{"compound": "Al16Fe32WV15", "space_group": "Im-3m, No. 229", "method": "r²SCAN", "elastic shear modulus [GPa]": 163, "Young's modulus [GPa]": 399}
{"compound": "CrAlCuO4", "space_group": "C2/c, No. 15", "system": "start: HSE06", "method": "spin-polarised G₀W₀@HSE06", "onset of empty d states above EC in HSE06-based G0W0 [eV]": 0.00}
{"compound": "TiRuS3", "space_group": "P6322", "method": "r2SCAN+rVV10", "crystallographic density Dx [g cm⁻³]": 5.07, "formation energy ΔEcp relative to the most competing phases [meV atom⁻¹]": 132, "E_coh [eV/atom]": 5.20, "N(EF) [per eV per atom]": 0.46}
{"compound": "WSc2O5", "space_group": "Pmm2, No. 25", "method": "r²SCAN", "average volume per atom [Å³ per atom]": 12.7}
{"compound": "Cu4MgY", "space_group": "F-43m, No. 216", "method": "revTPSS", "calculated bandgap [eV]": 0.00}
{"compound": "CrBi2S4", "space_group": "C2/m, No. 12", "method": "r2SCAN+rVV10", "enthalpy of formation [eV/atom]": -0.55}
{"compound": "Rh2As", "space_group": "Fm-3m, No. 225", "system": "(210) facet", "method": "r²SCAN", "E_surf [J m-2]": 1.77}
{"compound": "GeS4", "space_group": "P21, No. 4", "method": "r2SCAN+rVV10", "average volume per atom [Å³ per atom]": 26.6}